Simulation summary

crystal; space group; system; method; result; lab value
Ba2P7Cl; P21/m; -; r²SCAN; "G-modulus 10 GPa; elastic modulus 28 GPa"; -
Cd2As2O7; No. 15; -; HSE06; net magnetization 0.00 μB/atom; -
Tm2Ni3In5; Cmc21; (111) surface, no spin; r²SCAN; surface energy per unit area 1.24 J m⁻²; -
anti-PbCl2-type Rb2S; -; -; r²SCAN; formation energy -1.20 eV/atom; Rb2S (Fm-3m): formation enthalpy -83.2 kcal/mol, or -1.2 eV/atom (298 K)